{"formula": "Mn substituting for Al at the Σ3 (112)[11̄0] symmetric tilt grain boundary in IrAl with the CsCl structure", "case": "solute on the Al site 1.3 Å away from the interface plane, boundary area of 0.88 nm² per solute atom", "xc": "r²SCAN", "remark": "not checked against measurements", "E_seg vs. substitutional solute in bulk IrAl (E_seg < 0: segregation favored) [eV]": -0.06}